monoclinic hafnium oxide (P2_1/c), silicon-tin pair (Si_Hf–Sn_Hf), charge -2, C1 symmetry by HSE06 at r²SCAN's lattice (remark: the structure may be metastable in r2SCAN) -> average distance between the defect Si atom and 3 neighboring O atoms 1.648 Å
θ-alumina, hafnium-silicon pair (Hf_Al–Si_Al), charge -1, Cs symmetry by PBEsol at r²SCAN's lattice -> average distance between the defect Si atom and 3 neighboring O atoms 1.733 Å
cubic Y2O3 (Ia-3), Si on Y's site, charge -1, C1 symmetry by PBEsol at r²SCAN's lattice -> average distance between the defect Si atom and 3 neighboring O atoms 1.717 Å